Simulation summary

r2SCAN+rVV10 gives tetragonal barium uranium oxide (BaUO4) (space group I41/a) a volume of 15 Å³ per atom.

r2SCAN+rVV10 predicts that rhombohedral mercury gallium tantalum oxide (Hg2GaTaO6) (space group R-3) has a density of 10.72 g/cm³, an energy above competing phases of 57 meV/atom and a cohesive energy of 4.77 eV/atom.

DFT-r2SCAN gives tetragonal ZnSiSb2 (space group I-42d) a formation energy of 0.0 eV per atom.

DFT-r2SCAN predicts that tetragonal sodium strontium silver hydride (Na2SrAgH5) (space group I4/mcm) has a theoretical least direct gap of 3.22 eV.

DFT-PBE gives the HO–Si–O–Si–CN dimer under +1% strain a strain and crowding energy of 0.01 eV per dimer and an ionisation energy of 6.51 eV.

DFT-HSE06 predicts that trigonal thallium vanadium oxide (Tl4V2O7) (space group P-3m1) has a theoretical least direct gap of 3.17 eV.

VASP (PBE+U) gives the Sb dopant in Ga32In4N36 a level above the valence edge of 0.6778 eV, a barrier to hole capture of 0.170 eV, a DLTS peak temperature of 363 K and a radiative electron capture coefficient of 2.04 10⁻¹³ cm³/s.

r2SCAN+rVV10 predicts that the (101) surface of marcasite-type NiSe2 (space group Pnnm) has a surface energy of 0.6 J/m².

DFT-r2SCAN predicts that the (102) facet of tetragonal copper zinc sulfide (CuZnS2) (space group P-4m2) has a surface energy of 0.6 J/m².

DFT-r2SCAN gives rhombohedral yttrium tungsten nitride (YWN3) (space group R3c) a volume of 12 Å³ per atom.

DFT-PBE gives tetragonal Th5Ge2S3 (space group I4/mmm) a volume of 25 Å³ per atom.

DFT-HSE06 predicts that Cu2BeSiS4 (space group Pnma) has a theoretical least direct gap of 2.78 eV.

DFT-r2SCAN gives tetragonal Th2Rh intermetallic (space group I4/mcm) a theoretical band gap of 0.0 eV.

RPBE adsorption energies and vibrations in a desorption rate by detailed balance gives platinum on cobalt on ruthenium (0001) at a temperature of 150 °C a desorption temperature of 182 K.

DFT-r2SCAN gives trigonal rubidium aluminum tungsten oxide (RbAlW2O8) (space group P-3m1) a net magnetic moment of 0.0 μB per atom.

r2SCAN+rVV10 predicts that GaAlSb2 (space group I-42d) has a volume of 29 Å³ per atom.

DFT-r2SCAN gives neutral v_Si in ringwoodite (Mg2SiO4) a change of the net moment by a vacancy of 0.00 μB.

r2SCAN+rVV10 predicts that rhombohedral Sr8(CN2)Te7 (space group R-3m) has a net magnetic moment of 0.0 μB per atom.

r2SCAN+rVV10 with independent particles and HSE06's gap, at long wavelengths predicts that Cd(IO3)2 (space group C2/c) (gap: HSE06, wavelength: 589, thickness: 500) has a long-wave refractive index by independent particles of 2.13 and a long-wave birefringence by independent particles of 0.217.

Our DFT code (PBEsol) predicts that SiC: 4H-SiC with 1 Al and 3 C added, and 3 Si removed, structure 59e288 has an energy from the start of -12.72 eV.

the Bethe-Salpeter equation (on r2SCAN's bands, from HSE06's gap) gives triclinic In(SeO4)(OH) (space group P-1) (gap: HSE06) a photon energy of the first bright exciton (counted from HSE06's gap) of 4.29 eV.

r2SCAN+rVV10 gives trigonal lithium bismuth magnesium chloride (LiBiMgCl6) (space group P312) a net magnetic moment of 0.0 μB per atom.

DFT-r2SCAN gives hexagonal ThAl2 intermetallic (space group P6/mmm) a net magnetic moment of 0.0 μB per atom.

r2SCAN+rVV10 gives LiInSiO4 (space group Pnma) a formation energy of -2.5 eV per atom.